Relaxed structures from a DFT study of Zn on Si's site near the interface of amorphous SiO2 on amorphous InGaZnO4

They can include metastable forms and reference structures, such as a clean host or a free molecule. Learned potentials proposed many of the starting structures, and made any amorphous part.

A periodic cell (Ga20In20O150Si34Zn21, charge -1, net moment 1 μB), relaxed in r2SCAN:
245
Lattice="11 0 0 0 11 0 0 0 26.3236" pbc="T T T"
O 4.805 10.326 0.031
O 6.937 4.555 0.096
Si 9.351 10.093 0.091
O 7.661 9.99 0.188
O 9.829 0.556 0.427
O 1.554 7.513 0.542
O 6.798 1.909 0.61
Zn 8.903 2.151 0.632
O 4.696 3.755 0.644
Zn 0.466 5.798 0.554
O 2.191 2.53 0.73
Ga 6.32 0.16 0.761
O 2.168 10.461 0.827
In 5.43 5.824 0.939
O 9.56 6.057 0.952
O 6.659 7.507 1.152
O 10.027 9.05 1.167
In 8.649 7.589 1.883
Ga 0.923 8.73 1.915
Zn 3.029 3.896 1.976
In 1.923 1.027 2.197
O 9.08 3.244 2.21
O 1.076 4.756 2.192
O 6.053 10.753 2.515
O 4.319 5.435 2.694
Zn 4.615 9.374 2.724
Ga 10.721 3.631 2.88
O 2.725 8.47 2.856
O 10.964 7.489 3.095
O 0.745 10.262 3.136
O 6.006 2.847 3.21
O 0.477 2.029 3.343
O 3.519 10.944 3.357
Zn 7.866 2.491 3.46
O 3.152 2.557 3.454
O 8.171 8.547 3.672
Ga 5.556 4.522 3.799
Zn 3.673 7.002 3.769
O 7.024 5.63 3.922
Zn 0.815 5.923 3.9
Zn 7.415 10.286 3.879
In 5.048 1.204 4.035
O 8.56 0.835 4.231
Ga 2.246 9.859 4.169
O 5.146 8.224 4.294
O 10.384 4.539 4.52
In 10.644 0.621 4.659
In 9.958 8.179 4.796
O 2.422 6.138 4.945
Zn 6.844 7.406 4.882
Ga 2.558 2.213 5.174
O 6.187 10.893 5.304
O 1.746 0.565 5.411
In 8.413 4.936 5.38
O 4.772 4.589 5.464
O 7.296 3.158 5.602
O 2.638 9.013 5.718
O 10.557 9.851 5.765
O 4.252 1.885 5.93
O 8.593 6.956 5.856
Zn 5.052 9.316 5.997
O 0.19 7.004 6.105
O 10.111 1.863 6.318
O 1.872 3.559 6.291
Ga 3.163 4.985 6.296
In 7.926 1.24 6.366
Zn 10.873 3.658 6.352
Ga 1.89 7.528 6.522
Ga 5.647 3.517 6.748
O 6.229 7.95 6.972
O 9.45 4.776 7.296
In 1.999 10.487 7.27
O 3.013 6.392 7.452
Ga 10.003 6.624 7.509
O 8.169 10.514 7.503
O 6.135 1.833 7.618
Zn 10.039 9.828 7.644
O 4.242 10.146 7.579
Ga 4.505 0.968 7.679
O 6.596 4.922 7.67
O 4.008 3.907 7.905
Ga 7.524 8.839 7.926
O 2.739 1.267 8.221
O 1.556 8.617 8.179
O 9.223 8.122 8.287
Zn 10.355 1.66 8.358
Ga 2.389 3.046 8.44
Zn 5.673 6.608 8.381
O 8.492 2.231 8.459
O 0.313 10.996 8.476
Ga 7.958 4.035 8.615
O 0.55 3.256 8.747
O 0.364 6.152 8.775
Ga 6.822 1.472 9.41
In 2.279 6.97 9.406
O 4.349 7.629 9.484
O 6.85 9.082 9.638
O 5.029 0.711 9.683
Ga 10.767 4.681 9.666
Zn 4.835 4.102 9.848
In 4.765 9.606 9.764
O 6.621 3.301 9.929
O 8.936 4.923 9.93
Zn 0.9 9.649 9.995
O 3.116 3.046 10.24
O 6.269 6.096 10.43
O 3.464 5.564 10.574
O 2.823 10.109 10.708
O 7.661 0.696 10.847
In 3.097 1.121 10.93
O 10.299 10.338 10.881
In 8.344 9.649 10.964
O 1.366 8.001 11.092
Ga 7.912 5.843 11.234
O 0.513 4.983 11.332
Ga 4.766 6.73 11.318
O 9.75 2.524 11.426
Zn 2.343 4.275 11.522
O 8.941 7.305 11.684
In 7.725 2.634 11.838
Ga 10.553 0.905 11.858
O 1.25 1.617 11.949
O 4.767 8.517 12.006
O 5.694 2.489 12.324
In 0.127 6.917 12.373
Zn 10.547 3.853 12.621
O 7.591 4.631 12.587
In 2.69 8.929 12.707
O 7.574 9.501 12.897
O 3.575 1.061 12.998
O 4.55 5.716 13.055
O 9.897 0.063 13.441
O 2.428 4.167 13.445
O 2.176 6.859 13.395
Si 5.059 1.526 13.498
Ga 5.743 9.191 13.53
Zn 8.494 7.889 13.577
O 5.899 0.141 13.682
O 10.222 5.516 13.664
O 10.392 8.403 13.718
O 1.354 10.174 13.696
Zn 7.88 0.201 13.896
In 5.921 4.212 13.888
Si 3.106 5.612 13.897
In 1.905 2.036 13.974
O 8.189 2.125 14.032
O 10.837 2.689 14.129
Si 10.838 9.901 14.148
O 6.592 7.69 14.342
O 4.048 9.137 14.465
O 4.948 2.56 14.708
Si 9.454 2.574 14.981
Si 9.747 5.493 15.214
O 8.615 6.67 15.409
O 6.371 5.254 15.534
O 3.454 5.591 15.47
O 9.112 4.052 15.563
Si 6.953 6.714 15.605
O 10.459 10.06 15.733
O 2.021 1.975 15.954
Si 4.02 9.595 16.043
O 9.699 1.562 16.208
O 0.005 5.798 16.158
O 5.438 10.347 16.221
O 2.735 10.487 16.389
O 7.943 10.686 16.351
Si 9.528 0.018 16.643
Si 3.601 5.043 17.012
O 6.568 7.426 16.996
Si 6.53 0.091 17.131
Si 2.475 0.95 17.086
O 6.298 1.674 17.078
O 4.383 3.663 17.066
O 4.08 8.374 17.084
O 2.066 4.907 17.545
Si 0.61 5.585 17.635
O 3.835 1.307 17.879
Si 5.041 2.418 17.869
O 4.458 6.057 17.942
Si 5.188 7.479 17.865
O 1.304 0.831 18.207
O 9.887 10.843 18.198
O 0.721 7.06 18.291
O 10.58 4.711 18.534
O 6.512 10.536 18.655
Si 10.928 0.793 19.025
O 10.179 2.213 19.176
O 5.603 2.772 19.29
O 5.686 8.124 19.276
Si 10.387 3.687 19.772
Si 1.149 7.49 19.776
O 2.661 8.07 19.761
Si 5.859 9.652 19.843
O 3.059 4.557 20.212
O 0.174 8.649 20.338
O 4.341 10.051 20.269
O 0.193 0.24 20.515
Zn 4.795 3.741 20.61
O 0.723 3.654 20.683
O 9.132 4.117 20.727
O 4.933 5.699 20.771
O 1.047 6.242 20.794
Si 3.346 8.964 20.933
Si 1.755 4.816 21.11
O 6.71 9.794 21.208
Si 0.59 9.893 21.294
O 2.164 9.795 21.66
O 4.074 7.951 21.98
Si 4.935 6.573 22.117
Si 8.794 3.935 22.302
O 6.502 6.929 22.338
O 4.809 3.099 22.372
O 7.501 3.03 22.564
O 2.004 4.782 22.7
O 10.828 9.818 22.698
Si 6.753 10.378 22.744
O 6.074 0.826 22.89
O 8.909 8.013 22.858
O 10.146 3.396 23.019
O 8.344 10.595 23.049
Si 6.042 2.441 23.075
O 8.54 5.39 23.07
Si 7.832 6.869 23.208
O 4.407 5.737 23.431
Si 9.434 9.467 23.387
O 6.14 9.335 23.805
Si 2.99 5.095 23.92
Si 10.593 3.439 24.578
O 5.926 2.756 24.687
O 0.789 2.381 24.816
O 3.027 3.738 24.828
O 2.362 6.337 24.797
O 7.525 6.911 24.818
O 9.701 9.431 24.978
O 3.027 0.946 25.131
O 2.857 9.101 25.095
O 10.915 4.943 25.151
Si 2.297 2.401 25.428
O 9.178 3.165 25.366
In 8.711 5.27 25.593
In 6.192 8.477 25.627
Si 2.765 7.591 25.736
Si 3.195 10.5 25.895
Si 6.025 3.196 26.213
O 4.314 7.313 26.238

A periodic cell (Ga20In20O150Si34Zn21, charge +1, net moment 1 μB), relaxed in r2SCAN:
245
Lattice="11 0 0 0 11 0 0 0 26.3236" pbc="T T T"
Si 9.343 10.018 0.009
O 7.654 9.963 0.142
O 9.853 0.5 0.159
O 6.982 4.539 0.203
Zn 8.977 2.086 0.52
O 6.838 1.884 0.646
O 4.71 3.732 0.62
Zn 0.453 5.819 0.566
O 1.529 7.553 0.591
Ga 6.334 0.134 0.76
O 2.183 2.543 0.76
O 9.553 6.091 0.922
O 2.252 10.496 0.865
In 5.438 5.819 0.957
O 6.688 7.485 1.11
O 10.009 9.078 1.179
In 8.651 7.596 1.904
Zn 3.026 3.912 1.992
Ga 0.882 8.733 1.965
O 9.164 3.171 2.105
In 1.96 1.034 2.233
O 1.077 4.774 2.197
O 6.027 10.737 2.51
O 4.313 5.424 2.698
Zn 4.581 9.381 2.765
Ga 10.746 3.616 2.868
O 2.689 8.475 2.898
O 10.907 7.489 3.109
O 0.733 10.282 3.143
O 6.027 2.85 3.223
Zn 7.874 2.44 3.272
O 0.527 2.047 3.402
O 3.513 10.946 3.425
O 3.183 2.566 3.467
O 8.139 8.548 3.687
Ga 5.552 4.519 3.816
Zn 3.652 6.995 3.775
O 7.017 5.632 3.905
Zn 0.782 5.929 3.909
Zn 7.399 10.292 3.876
In 5.047 1.222 4.056
O 8.542 0.859 4.192
Ga 2.216 9.867 4.204
O 5.124 8.219 4.311
O 10.359 4.521 4.502
In 10.619 0.634 4.669
In 9.916 8.181 4.82
Zn 6.822 7.399 4.887
O 2.393 6.141 4.95
Ga 2.531 2.216 5.17
O 6.187 10.91 5.316
O 1.719 0.571 5.442
In 8.401 4.915 5.352
O 4.757 4.609 5.475
O 7.242 3.188 5.675
O 2.628 9.02 5.749
O 10.535 9.858 5.763
O 4.225 1.893 5.949
O 8.565 6.932 5.867
Zn 5.027 9.323 6.003
O 0.164 7.005 6.111
In 7.875 1.253 6.345
O 10.052 1.87 6.328
O 1.846 3.557 6.299
Ga 3.137 4.991 6.295
Zn 10.845 3.654 6.352
Ga 1.865 7.53 6.525
Ga 5.625 3.534 6.766
O 6.215 7.973 6.976
O 9.411 4.771 7.301
In 1.987 10.494 7.29
O 2.993 6.399 7.456
Ga 9.966 6.625 7.507
O 8.16 10.547 7.511
Zn 10.024 9.841 7.64
O 4.238 10.166 7.597
Ga 4.484 0.988 7.68
O 6.107 1.846 7.662
O 6.53 4.922 7.759
O 3.971 3.911 7.903
Ga 7.509 8.871 7.919
O 1.532 8.626 8.194
O 2.728 1.265 8.281
O 9.199 8.136 8.285
Zn 10.314 1.661 8.356
Ga 2.356 3.053 8.431
Zn 5.654 6.64 8.369
O 0.294 0.009 8.484
O 8.459 2.246 8.522
Ga 7.952 4.052 8.61
O 0.522 3.254 8.747
O 0.335 6.162 8.776
Ga 6.8 1.488 9.443
In 2.258 6.972 9.399
O 4.332 7.654 9.485
O 6.836 9.131 9.634
O 5.016 0.728 9.743
Ga 10.763 4.683 9.666
Zn 4.808 4.136 9.796
In 4.751 9.631 9.758
O 8.929 4.923 9.943
O 6.579 3.305 10.011
Zn 0.874 9.642 9.978
O 3.094 3.07 10.241
O 6.288 6.16 10.432
O 3.473 5.583 10.573
O 2.809 10.113 10.725
O 7.623 0.743 10.933
In 3.059 1.13 10.871
O 10.276 10.345 10.876
In 8.328 9.663 10.953
O 1.362 8.016 11.09
Ga 7.938 5.924 11.191
O 0.523 5.004 11.327
Ga 4.765 6.778 11.276
O 9.794 2.552 11.423
Zn 2.354 4.296 11.527
O 8.96 7.373 11.678
Ga 10.546 0.907 11.833
In 7.783 2.711 11.814
O 1.248 1.598 11.947
O 4.78 8.542 12.01
In 0.129 6.939 12.362
O 5.721 2.612 12.473
Zn 10.593 3.876 12.628
O 7.654 4.704 12.56
In 2.688 8.946 12.685
O 7.559 9.527 12.898
O 3.59 1.114 12.986
O 4.554 5.767 13.047
O 9.923 0.087 13.447
O 2.173 6.876 13.383
Si 5.061 1.5 13.499
O 2.449 4.171 13.455
Ga 5.76 9.166 13.538
Zn 8.532 7.941 13.584
O 5.903 0.165 13.749
O 10.223 5.542 13.656
O 10.421 8.432 13.732
O 1.388 10.216 13.721
Zn 7.913 0.24 13.818
In 6.018 4.426 13.827
Si 3.102 5.633 13.878
In 1.85 1.983 13.957
O 8.201 2.162 14.005
O 10.848 2.717 14.15
Si 10.868 9.93 14.162
O 6.666 7.703 14.386
O 4.066 9.118 14.457
O 5.042 2.691 14.626
Si 9.451 2.596 14.981
Si 9.801 5.5 15.217
O 3.467 5.648 15.454
O 8.697 6.69 15.479
O 9.123 4.077 15.564
O 6.419 5.292 15.572
Si 7.043 6.744 15.661
O 10.503 10.098 15.749
O 2.086 1.883 15.932
Si 4.043 9.51 16.047
O 0.118 5.736 16.108
O 9.669 1.578 16.207
O 5.463 10.251 16.247
O 7.97 10.645 16.375
O 2.781 10.405 16.452
Si 9.542 0.031 16.651
O 4.403 3.616 16.843
O 6.282 1.615 16.98
Si 3.666 5.041 16.95
O 4.104 8.251 17.042
Si 6.552 0.031 17.121
Si 2.498 0.878 17.098
O 6.643 7.437 17.058
O 2.17 4.889 17.59
Si 0.708 5.585 17.594
Si 5.048 2.413 17.721
O 3.846 1.325 17.887
O 4.57 5.965 17.934
Si 5.232 7.434 17.873
O 1.358 0.744 18.242
O 0.831 7.084 18.195
O 9.893 10.879 18.21
O 10.668 4.761 18.521
O 6.51 10.548 18.669
Si 10.968 0.774 19.043
O 5.632 2.965 19.077
O 10.342 2.249 19.157
O 5.65 8.116 19.297
Si 10.545 3.717 19.745
Si 1.231 7.575 19.661
O 2.721 8.197 19.671
Si 5.878 9.645 19.857
O 0.2 8.672 20.227
O 4.387 10.107 20.329
O 0.151 0.238 20.555
O 0.968 3.738 20.565
O 3.381 4.687 20.591
Zn 4.946 3.23 20.669
O 9.291 4.101 20.71
O 4.465 5.665 20.723
O 1.232 6.343 20.72
Si 3.343 9.029 20.922
Si 1.818 4.938 21.189
O 6.755 9.777 21.2
Si 0.554 9.861 21.28
O 2.135 9.812 21.647
O 4.02 7.96 21.961
Si 4.777 6.545 22.131
O 6.381 6.704 22.167
Si 8.871 3.889 22.264
O 4.935 3.076 22.438
O 7.607 2.914 22.484
O 10.777 9.636 22.657
O 1.868 4.875 22.781
O 8.752 7.928 22.764
Si 6.77 10.312 22.756
O 6.111 0.775 22.945
O 10.233 3.408 22.993
O 8.491 5.324 22.985
Si 6.185 2.386 23.138
Si 7.699 6.756 23.111
O 8.35 10.518 23.097
O 4.293 5.71 23.426
Si 9.381 9.313 23.365
O 6.119 9.214 23.734
Si 2.883 5.124 24.007
Si 10.598 3.456 24.575
O 6.076 2.787 24.71
O 7.365 6.786 24.712
O 2.986 3.742 24.838
O 0.769 2.381 24.854
O 2.318 6.371 24.879
O 9.641 9.192 24.956
O 3.029 0.969 25.131
O 2.847 9.12 25.118
O 10.911 4.954 25.155
O 9.147 3.19 25.294
Si 2.275 2.398 25.464
In 8.685 5.287 25.59
In 6.178 8.456 25.612
Si 2.747 7.634 25.805
Si 3.223 10.524 25.898
Si 6.081 3.189 26.264
O 4.297 7.323 26.278
O 4.847 10.339 26.277

A periodic cell (Ga20In20O150Si34Zn21, charge +2), relaxed in r2SCAN:
245
Lattice="11 0 0 0 11 0 0 0 26.3236" pbc="T T T"
Si 9.325 10.03 0.022
O 4.806 10.321 0.003
O 7.635 9.964 0.144
O 9.82 0.514 0.21
O 6.97 4.539 0.209
O 6.802 1.884 0.612
Zn 8.934 2.101 0.556
O 4.688 3.748 0.611
Zn 0.443 5.812 0.561
O 1.524 7.539 0.595
Ga 6.314 0.135 0.756
O 2.177 2.53 0.76
O 9.542 6.084 0.927
O 2.189 10.467 0.863
In 5.43 5.824 0.952
O 6.669 7.498 1.128
O 9.998 9.083 1.187
In 8.64 7.597 1.898
Ga 0.888 8.751 1.94
Zn 3.033 3.901 1.982
In 1.952 1.028 2.229
O 9.143 3.164 2.152
O 1.075 4.764 2.195
O 6.044 10.746 2.516
O 4.318 5.425 2.701
Zn 4.601 9.376 2.742
Ga 10.744 3.614 2.877
O 2.714 8.472 2.889
O 10.932 7.496 3.105
O 6.03 2.856 3.213
O 0.74 10.274 3.159
O 0.527 2.045 3.408
Zn 7.88 2.467 3.373
O 3.523 10.942 3.404
O 3.187 2.559 3.465
O 8.15 8.548 3.695
Ga 5.562 4.526 3.809
Zn 3.666 6.993 3.768
O 7.026 5.641 3.931
Zn 0.806 5.928 3.88
Zn 7.413 10.293 3.873
In 5.052 1.222 4.039
O 8.561 0.847 4.231
Ga 2.24 9.854 4.191
O 5.142 8.218 4.309
O 10.371 4.527 4.513
In 10.646 0.622 4.672
In 9.941 8.181 4.81
Zn 6.838 7.405 4.902
O 2.401 6.147 4.955
Ga 2.554 2.215 5.175
O 6.197 10.906 5.31
O 1.743 0.567 5.445
In 8.412 4.927 5.377
O 4.77 4.601 5.471
O 7.279 3.168 5.638
O 2.645 9.016 5.746
O 10.553 9.854 5.772
O 4.252 1.889 5.947
O 8.58 6.951 5.876
Zn 5.04 9.322 5.994
O 0.171 7.02 6.124
O 10.093 1.864 6.346
O 1.87 3.555 6.305
Zn 10.874 3.668 6.342
Ga 3.158 4.987 6.299
In 7.893 1.24 6.355
Ga 1.886 7.515 6.499
Ga 5.646 3.526 6.754
O 6.237 7.963 6.963
O 9.444 4.777 7.307
In 2.025 10.49 7.283
O 3.008 6.402 7.452
Ga 9.993 6.629 7.528
O 8.176 10.54 7.523
O 6.14 1.841 7.648
Zn 10.04 9.835 7.636
O 4.267 10.156 7.588
Ga 4.514 0.98 7.681
O 6.577 4.926 7.708
O 4.004 3.914 7.908
Ga 7.525 8.859 7.92
O 1.547 8.643 8.209
O 2.754 1.258 8.272
O 9.222 8.14 8.305
Zn 10.345 1.671 8.354
Ga 2.39 3.048 8.44
Zn 5.672 6.62 8.37
O 0.308 0.011 8.493
O 8.5 2.244 8.502
Ga 7.968 4.052 8.615
O 0.552 3.249 8.76
O 0.36 6.16 8.786
Ga 6.83 1.473 9.433
In 2.281 6.965 9.396
O 4.352 7.636 9.479
O 6.857 9.097 9.635
O 5.053 0.708 9.724
Ga 10.774 4.679 9.667
Zn 4.845 4.126 9.821
In 4.774 9.611 9.772
O 8.943 4.927 9.948
O 6.63 3.3 9.962
Zn 0.9 9.63 9.958
O 3.135 3.061 10.244
O 6.275 6.11 10.428
O 3.467 5.58 10.578
O 2.819 10.114 10.71
O 7.695 0.709 10.893
In 3.107 1.128 10.904
In 8.381 9.596 10.938
O 10.324 10.339 10.861
O 1.354 8.024 11.074
Ga 7.924 5.891 11.216
O 0.527 4.993 11.333
Ga 4.771 6.753 11.301
O 9.798 2.537 11.416
Zn 2.361 4.28 11.522
O 8.944 7.36 11.676
Ga 10.587 0.907 11.842
In 7.778 2.706 11.819
O 1.275 1.626 11.952
O 4.783 8.537 12
O 5.749 2.522 12.372
In 0.139 6.932 12.367
Zn 10.602 3.86 12.626
O 7.621 4.684 12.584
In 2.699 8.959 12.689
O 7.578 9.514 12.875
O 3.603 1.082 12.991
O 4.559 5.745 13.05
O 9.91 0.065 13.413
O 2.18 6.885 13.357
Si 5.082 1.526 13.5
O 2.438 4.184 13.453
Ga 5.753 9.193 13.528
O 10.231 5.525 13.643
Zn 8.517 7.925 13.598
O 5.923 0.154 13.714
O 10.407 8.42 13.719
O 1.369 10.204 13.696
Zn 7.908 0.24 13.777
In 5.957 4.286 13.853
Si 3.105 5.643 13.875
In 1.911 2.026 13.975
O 8.206 2.146 14.005
O 10.849 2.692 14.129
Si 10.856 9.918 14.152
O 6.643 7.722 14.364
O 4.064 9.142 14.452
O 4.976 2.617 14.679
Si 9.46 2.583 14.978
Si 9.782 5.494 15.202
O 8.66 6.678 15.421
O 6.382 5.288 15.532
O 3.436 5.674 15.456
O 9.124 4.065 15.552
Si 7.002 6.734 15.626
O 10.484 10.09 15.732
O 2.013 1.927 15.963
Si 4.041 9.561 16.038
O 0.08 5.766 16.109
O 9.681 1.57 16.204
O 5.454 10.317 16.238
O 2.768 10.453 16.417
O 7.969 10.648 16.398
Si 9.543 0.026 16.655
O 4.403 3.685 16.896
O 6.322 1.651 17.027
Si 3.628 5.09 16.962
O 6.619 7.431 17.026
O 4.104 8.314 17.047
Si 6.555 0.057 17.134
Si 2.482 0.909 17.098
O 2.133 4.917 17.588
Si 0.669 5.609 17.596
Si 5.048 2.437 17.691
O 3.852 1.353 17.855
O 4.52 6.023 17.944
Si 5.221 7.471 17.863
O 0.793 7.105 18.202
O 9.918 10.875 18.208
O 1.38 0.756 18.274
O 10.634 4.774 18.518
O 6.49 10.566 18.679
Si 10.974 0.784 19.051
O 10.335 2.256 19.148
O 5.599 3.014 19.072
O 5.659 8.129 19.29
Si 10.528 3.725 19.738
Si 1.202 7.592 19.667
O 2.7 8.198 19.676
Si 5.868 9.655 19.863
O 0.18 8.694 20.235
O 4.373 10.103 20.338
O 0.145 0.259 20.568
O 0.954 3.753 20.554
O 3.355 4.716 20.57
Zn 4.891 3.283 20.655
O 9.28 4.104 20.715
O 4.487 5.642 20.737
O 1.198 6.359 20.729
Si 3.324 9.028 20.927
Si 1.791 4.956 21.187
O 6.741 9.787 21.21
Si 0.542 9.878 21.29
O 2.123 9.815 21.657
O 3.996 7.948 21.963
Si 4.768 6.545 22.141
O 6.37 6.709 22.181
Si 8.855 3.894 22.265
O 4.899 3.044 22.414
O 7.575 2.932 22.468
O 10.763 9.654 22.666
O 1.856 4.872 22.777
O 8.741 7.937 22.784
Si 6.754 10.316 22.765
O 6.096 0.781 22.963
O 10.203 3.392 23.004
O 8.483 5.327 22.998
Si 6.168 2.39 23.13
Si 7.692 6.762 23.121
O 8.331 10.525 23.114
O 4.282 5.693 23.427
Si 9.371 9.327 23.375
O 6.092 9.224 23.744
Si 2.87 5.105 24.005
Si 10.575 3.437 24.584
O 6.041 2.833 24.687
O 7.353 6.789 24.724
O 2.968 3.714 24.823
O 0.745 2.362 24.865
O 2.307 6.342 24.892
O 9.638 9.217 24.967
O 3.006 0.944 25.144
O 2.83 9.101 25.118
O 10.891 4.939 25.16
O 9.127 3.18 25.315
Si 2.256 2.379 25.462
In 8.673 5.285 25.587
In 6.165 8.455 25.615
Si 2.738 7.614 25.802
Si 3.188 10.501 25.909
Si 6.057 3.2 26.252
O 4.291 7.315 26.271

A periodic cell (Ga20In20O150Si34Zn21, charge +4), relaxed in r2SCAN:
245
Lattice="11 0 0 0 11 0 0 0 26.3236" pbc="T T T"
Si 9.211 10.029 0.118
O 7.528 9.829 0.172
O 4.57 3.63 0.324
O 4.491 10.227 0.305
O 1.517 7.408 0.535
Ga 6.163 0.09 0.552
Zn 8.657 2.069 0.557
Zn 0.419 5.751 0.569
O 9.555 0.463 0.704
O 2.017 2.455 0.708
In 5.282 5.63 0.733
O 1.834 10.333 0.792
O 6.583 7.255 1.027
O 9.933 8.91 1.089
O 9.529 5.835 1.222
In 8.518 7.495 1.829
Ga 0.868 8.742 1.818
Zn 2.901 3.827 1.928
O 8.938 3.188 2.132
In 1.757 0.975 2.172
O 1.024 4.693 2.181
Zn 4.484 9.475 2.389
O 6.03 10.875 2.386
O 4.249 5.348 2.569
Ga 10.591 3.626 2.808
O 2.73 8.471 2.776
O 5.984 2.879 3.113
O 0.017 7.505 3.086
O 0.676 10.226 3.164
O 3.429 10.952 3.246
O 0.35 2.03 3.314
O 3.096 2.537 3.418
Zn 7.815 2.478 3.502
Zn 3.675 6.988 3.632
O 8.135 8.58 3.586
Ga 5.512 4.543 3.725
Zn 7.339 10.313 3.746
Zn 0.817 5.897 3.816
In 4.971 1.227 3.885
O 6.972 5.669 3.893
Ga 2.233 9.816 4.104
O 5.146 8.231 4.175
O 8.504 0.82 4.272
O 10.309 4.547 4.46
In 10.623 0.603 4.654
In 9.956 8.2 4.724
Zn 6.816 7.459 4.806
O 2.414 6.186 4.899
Ga 2.554 2.226 5.158
O 6.099 10.878 5.184
O 1.736 0.58 5.392
O 4.761 4.613 5.414
In 8.376 4.989 5.361
O 7.296 3.173 5.552
O 8.503 7.037 5.747
O 2.673 9.026 5.687
O 10.567 9.838 5.761
O 4.282 1.91 5.867
Zn 4.974 9.318 5.88
O 0.152 7.037 6.125
O 10.1 1.887 6.316
O 1.86 3.583 6.251
Zn 10.866 3.698 6.253
Ga 3.152 5 6.251
In 7.909 1.256 6.359
Ga 1.897 7.515 6.436
Ga 5.634 3.525 6.688
O 6.206 7.958 6.886
In 2.014 10.5 7.228
O 9.45 4.835 7.262
O 3 6.408 7.417
O 4.309 10.153 7.527
O 8.174 10.519 7.457
Ga 4.536 0.98 7.586
O 6.158 1.85 7.611
Ga 10.087 6.629 7.597
Zn 10.044 9.827 7.616
O 6.598 4.915 7.658
Ga 7.516 8.844 7.843
O 4.013 3.918 7.875
O 2.788 1.257 8.18
O 1.594 8.658 8.206
Zn 10.384 1.692 8.308
Zn 5.695 6.612 8.349
O 9.213 8.123 8.268
Ga 2.425 3.029 8.448
O 0.311 0.015 8.457
O 8.522 2.248 8.47
Ga 7.992 4.061 8.585
O 0.592 3.241 8.766
O 0.402 6.151 8.853
Ga 6.842 1.473 9.425
In 2.338 6.967 9.387
O 4.4 7.636 9.477
O 6.88 9.104 9.574
O 5.088 0.707 9.707
Ga 10.828 4.642 9.719
In 4.792 9.62 9.716
Zn 4.876 4.132 9.787
O 6.659 3.301 9.946
O 8.984 4.895 9.936
Zn 1.003 9.628 9.967
O 3.19 3.037 10.24
O 6.321 6.123 10.416
O 3.531 5.578 10.583
O 2.89 10.131 10.752
O 10.399 10.333 10.819
O 7.755 0.718 10.881
In 8.447 9.559 10.855
In 3.243 1.134 11.001
O 1.466 8.009 11.129
Ga 7.976 5.9 11.191
Ga 4.828 6.742 11.337
O 9.896 2.539 11.425
O 0.607 4.962 11.366
Zn 2.448 4.267 11.538
O 9.003 7.366 11.634
Ga 10.69 0.9 11.801
In 7.861 2.748 11.772
O 1.38 1.589 12.014
O 4.797 8.503 12.092
In 0.245 6.897 12.398
O 5.865 2.513 12.453
O 7.694 4.703 12.574
Zn 10.71 3.818 12.683
In 2.75 8.951 12.785
O 7.618 9.505 12.797
O 3.733 1.119 13.093
O 4.649 5.706 13.086
O 9.976 0.049 13.344
O 2.523 4.151 13.47
O 2.287 6.854 13.49
Zn 8.565 7.92 13.548
Zn 8 0.263 13.568
Si 5.218 1.542 13.618
O 10.296 5.501 13.646
Ga 5.801 9.215 13.569
O 10.454 8.399 13.682
O 6.053 0.148 13.797
O 1.403 10.18 13.83
In 6.085 4.277 13.901
Si 3.215 5.581 13.935
In 2.006 2.017 14.043
O 8.319 2.126 13.978
O 10.963 2.658 14.212
Si 10.851 9.895 14.165
O 6.721 7.763 14.383
O 4.148 9.314 14.574
O 5.207 2.597 14.832
Si 9.536 2.55 15.006
Si 9.837 5.479 15.203
O 8.723 6.673 15.409
O 9.168 4.045 15.532
O 3.628 5.456 15.516
O 6.437 5.319 15.578
Si 7.078 6.759 15.636
O 10.266 10.034 15.68
O 2.528 2.09 15.987
O 0.128 5.754 16.115
O 9.711 1.539 16.237
Si 4.08 9.733 16.164
O 5.381 10.633 16.498
O 2.77 10.553 16.62
Si 9.496 0.007 16.726
O 7.888 10.786 16.706
O 6.674 7.464 17.03
Si 3.681 5.014 17.07
O 4.188 8.406 17.085
Si 2.552 1.062 17.219
Si 6.525 0.151 17.506
O 4.542 3.722 17.534
O 2.162 4.921 17.586
Si 0.657 5.541 17.622
O 6.305 1.744 17.808
Si 5.293 7.542 17.867
O 4.548 6.081 18.036
O 1.196 1.169 18.059
O 10.037 10.756 18.213
O 3.739 1.381 18.324
O 0.702 6.994 18.322
Si 4.952 2.418 18.376
O 10.65 4.544 18.395
Si 10.967 0.808 19.028
O 6.455 10.456 18.963
O 10.038 2.108 19.276
O 5.706 8.005 19.351
Si 10.384 3.619 19.698
Si 1.045 7.4 19.843
O 5.437 3.103 19.943
Zn 4.756 5.176 19.869
O 2.614 7.837 19.948
Si 5.801 9.476 20.061
O 3.033 4.719 20.307
O 0.503 0.208 20.415
O 0.133 8.622 20.362
O 4.269 9.833 20.444
O 0.745 3.527 20.574
O 9.179 4.229 20.6
O 0.797 6.119 20.797
Si 1.644 4.763 21.083
Si 3.278 8.747 21.124
O 4.896 2.705 21.233
O 5.761 5.803 21.252
Si 0.598 9.867 21.297
O 6.6 9.49 21.459
O 2.098 9.574 21.845
Si 8.748 4.063 22.143
O 7.433 3.117 22.224
O 4.054 7.746 22.155
O 5.973 0.835 22.515
Si 5.058 6.512 22.491
Si 6.029 2.43 22.56
O 10.679 10.014 22.593
O 1.843 4.673 22.673
Si 6.631 10.389 22.831
O 8.409 5.493 22.854
O 8.806 8.165 22.866
O 10.006 3.457 22.971
O 8.197 10.706 23.118
O 4.289 5.425 23.443
Si 7.97 6.921 23.435
O 6.319 7.098 23.384
Si 9.358 9.623 23.38
Si 2.802 4.967 23.912
O 5.543 2.874 24.066
O 5.927 9.732 24.122
Si 10.449 3.352 24.529
O 2.228 6.246 24.746
O 0.591 2.233 24.77
O 2.799 3.582 24.757
O 9.703 9.647 24.955
O 8.122 6.977 25.056
O 2.713 9.009 25.073
O 2.847 0.82 25.16
O 10.799 4.809 25.22
O 9.033 3.041 25.303
Si 2.089 2.268 25.409
In 6.226 8.25 25.497
Si 5.794 3.127 25.677
Si 2.678 7.491 25.68
In 8.686 5.107 25.829
O 6.715 4.49 25.887
Si 2.966 10.378 25.929
O 4.254 7.204 26.085
O 6.567 1.792 26.314
